Simulation summary

| crystal | space group | theory | E_f [eV atom⁻¹] |
|---|---|---|---|
| β-LaSc3(BO3)4 | R32 | r2SCAN meta-GGA | -3.30 |